- α-copper molybdate, temperature: 200: HSE06 hybrid DFT τ<sub>4ph</sub>⁻¹/τ<sub>tot</sub>⁻¹ for heat-carrying phonons at T = 200 K (HSE06, Boltzmann equation) 20.6 %, mean free path above which phonons carry half of the heat at 200 K (Boltzmann transport, HSE06) 22.5 nm